{"formula": "Ni6InSb", "sg": "Pmm2", "xc": "r2SCAN meta-GGA", "volume-normalised absorption cross-section of a small spherical particle in water over 400–700 nm [μm²/μm³]": 24, "volume-normalised absorption cross-section of a small spherical particle in water over 700–1350 nm [μm²/μm³]": 5.1}